Simulation summary

Calculations on the reaction Si-H* + AlMe3 → Si-Me* + AlHMe2 (ligand's swap with surface hydrogen) on Si(100)-(2×1) with a monolayer of hydrogen (one H on every dimerized Si) (simulation cell of area 1.18 nm²) with transition-state theory on HSE06-D3(BJ)//r2SCAN+rVV10 with a ωB97M-V cluster correction (remark: not checked against measurements) yield a log10 of the rate of crossing the barrier in s⁻¹ (from the gas at 1 Torr, per free site, 100 °C) of -8.2, a log10 of the rate of crossing the barrier in s⁻¹ (from the gas at 1 Torr, per free site, 200 °C) of -6.6, a log10 of the rate of crossing the barrier in s⁻¹ (from the gas at 1 Torr, per free site, 300 °C) of -5.5, a log10 of the rate of crossing the barrier in s⁻¹ (from the gas at 1 Torr, per free site, 400 °C) of -4.7, a log10 of the rate constant of crossing the barrier in s⁻¹ (from the adsorbed state, 100 °C) of -2.6 and a log10 of the rate constant of crossing the barrier in s⁻¹ (from the adsorbed state, 200 °C) of 0.4.
Calculations on gaseous FNO (name: nitrosyl fluoride) with G0W0@ωB97X-D3(BJ)//ωB97X-D3(BJ) yield a binding energy of occupied level 1 (counted from the highest, with levels of like energy grouped) of 13.0 eV, a binding energy of occupied level 2 (counted from the highest, with levels of like energy grouped) of 14.9 eV, a binding energy of occupied level 3 (counted from the highest, with levels of like energy grouped) of 19.0 eV and a binding energy of occupied level 4 (counted from the highest, with levels of like energy grouped) of 19.4 eV.
With rev-vdW-DF2 on r2SCAN+rVV10 geometries, we obtain for one He atom in a-Ta3N5 (at one cell's bottleneck, in a ring of 4 Ta and 4 N atoms, centred 1.66 Å from the nearest atom of the undisturbed glass, closest contact He to N 1.94 Å) (remark: not checked against measurements; a learned potential made the glass; counted from a lower form of the glass) a barrier to diffusion (highest point of the easiest path through the glass, relative to the lowest site) of 1.63 eV.
With DFT-r2SCAN, we obtain for substitutional manganese on the zirconium site in ordered Hf0.5Zr0.5O2 (Cmmm, orthorhombic) a local moment on the Mn atom (charge -1, in its PAW sphere) of 3.75 μB and a local moment on the Mn atom (charge -2, in its PAW sphere) of 4.51 μB.
With r2SCAN-D4//ωB97X-D3(BJ), we obtain for gaseous Rh(CH3O)2F4 (remark: the doublet is spin-contaminated, so the true gap may be twice this) an energy of the doublet relative to the quartet of 18.8 kJ/mol.
With rev-vdW-DF2, we obtain for the dissociation of adsorbed H2O into adsorbed OH and H on Ir(111) at an EtCp precoverage of 1.9 nm⁻² (A = 1.61 nm²) (remark: this method missed its lab check on clean surfaces' barriers; it binds differently on the clean surface; the clean surface's cell may differ in width) an energy of the transition state less that on the clean surface, both relative to the gas of -0.04 eV.
Calculations on a freestanding 0.63-nm-thick (100)-oriented thin film of AlCu3 (Pmmn, orthorhombic) (3 atomic planes, setting with b longer than a, at 300 K, conduction along [010]) with RPBE on rescaled r2SCAN geometries (remark: not checked against measurements) yield a ballistic conductance per width (Fermi level shifted by -0.2 eV) of 8.90 G₀/nm, a ballistic conductance per width (Fermi level shifted by -0.1 eV) of 9.02 G₀/nm, a ballistic conductance per width (Fermi level shifted by +0.1 eV) of 8.85 G₀/nm and a ballistic conductance per width (Fermi level shifted by +0.2 eV) of 8.84 G₀/nm.
Calculations on heavily doped ZnTe (F-43m) with 1.56% substitution of Zn by Li ([Li] = 2.8×10²⁰ cm⁻³) (ordered neutral dopants, r2SCAN+rVV10 lattice parameters of the pristine host, spin-orbit coupling neglected) with DFT-r2SCAN (remark: not checked against measurements) yield a Fermi level below the valence band edge (undoped host with as many holes in rigid bands) of 0.102 eV and a density of states at the Fermi level (undoped host with as many holes in rigid bands) of 4.2e+21 per eV per cm³.